First-principles data

Task: estimate the hybrid DFT (HSE06) result for the C–F complex (C_Si–F_C) in 4H-SiC (on a hexagonal Si lattice site and a quasi-cubic C lattice site, total spin moment 1 μB in the 0 charge state and 0 μB in the -1 charge state).
Answer: mass-weighted displacement ΔQ between the charge states (0/-1) 1.11 amu^½ Å and largest displacement of an atom between the charge states (0/-1) 0.22 Å

Task: estimate the HSE06 on r²SCAN geometries result for an O atom (bonded to 1 In and 3 Zn; 3.98 Å from the defect) at interstitial H (charge -1; as H on metal; nearest metals Zn at 1.7 Å, Zn at 1.8 Å, In at 2.9 Å, Zn at 3.0 Å and Zn at 3.2 Å) in In-Zn-O in the amorphous phase (In:Zn at. ratio 1:2) (remark: such values missed their lab check; a learned potential made the glass; usually not the lowest form at this charge; the sign means little, as η is near 1).
Answer: quadrupole coupling C_Q of ¹⁷O -1.45 MHz